According to r2SCAN meta-GGA, fluorine replacing O at the (101) twin boundary in monoclinic HfO2 (substituting on the most compressed O site, charge +1, one solute atom per 0.82 nm²) (remark: not checked against measurements; no finite-size charge correction) has a solute segregation energy, referenced to a substitutional site in bulk HfO2 (negative values favour segregation) of 0.58 eV. According to HSE06 ΔSCF, an O atom (bonded to 1 Al at 1.84 Å, 1 In at 2.11 Å and 1 Hf at 2.14 Å; bonded to the added Al; 1.4 Å into the amorphous In2O3 from the interface) at Al on In's site with added H (charge +1; 3.5 Å into the amorphous In2O3 from the interface) in a stack of all-amorphous HfO2-on-In2O3 stack (remark: atoms' shifts narrowly missed their lab check; one small model of the interface; includes a wider rearrangement of the stack) has a ΔEB(O 1s) relative to the same atom in the defect-free system of 0.79 eV.